DFT results

Crystal; System; Theory; Remark; Electron affinity (EA) [eV]
indium(III) chloride (InCl₃); two-dimensional crystal, on the lattice of InBr3; HSEsol; -; 4.51
antimony trisulfide (Sb₂S₃); two-dimensional crystal, -1.6% uniaxial strain along a shortest lattice vector; HSE06@PBE; -; 3.71
Ge₂SeTe; two-dimensional crystal, +3% uniaxial strain along a shortest lattice vector, other dimensions held; LDA; doubtful; 4.00
SnGeS₃; two-dimensional crystal, +2% biaxial strain in its plane; SCAN; -; 3.78
SnMoS₄; two-dimensional crystal, +3.2% biaxial strain in its plane; HSE12s; -; 6.13
InSiTe₃; two-dimensional crystal, +3% biaxial strain in its plane; PBEsol; -; 4.57
GeBiSbTe₄; two-dimensional crystal; SCAN; doubtful; 4.86
Sn₃S₄Se₂; two-dimensional crystal, +1.5% biaxial strain in its plane; HSE06@PBE; -; 5.05
silver fluoride (AgF); two-dimensional crystal, -1% biaxial strain in its plane; r2SCAN; -; 5.67
Sb₄SSeTe₄; two-dimensional crystal, -1% uniaxial strain along a shortest lattice vector; r2SCAN; doubtful; 4.04
GeBiSbSe₄; two-dimensional crystal; r2SCAN; -; 4.74
SnZnSe₂; two-dimensional crystal; HSE06@PBE; doubtful; 3.75
InGa₂TeSe₂; two-dimensional crystal, +3% uniaxial strain in its plane, at right angles to a shortest lattice vector; LDA; doubtful; 4.25
PbI2; sheet, +1% biaxial strain in its plane; rSCAN; -; 3.95
NbReSe₄; two-dimensional crystal; rev-vdW-DF2; -; 4.19
thallium fluoride (TlF); two-dimensional crystal; LDA; -; 2.44
CdSn₅O₆; two-dimensional crystal, +0.8% biaxial strain in its plane; LDA; doubtful; 3.57
scandium chloride (ScCl₃); two-dimensional crystal; HSEsol; -; 3.73
cadmium bromide (CdBr₂); two-dimensional crystal, +2% uniaxial strain in its plane, at right angles to a shortest lattice vector, other dimensions held; HSE06; -; 3.79
tungsten disulfide (WS₂); two-dimensional crystal; PBEsol; -; 3.80
C3NH5I; sheet, on the lattice of C3NH5Br; PBEsol; -; 2.84
SnInBiTe₄; two-dimensional crystal, +3% uniaxial strain along a shortest lattice vector; AM05; doubtful; 4.75
Mo2S3Te; sheet; HSEsol; doubtful; 4.43
CoCrS₂Br₂; two-dimensional crystal, -1% uniaxial strain along a shortest lattice vector; HSE06; -; 5.24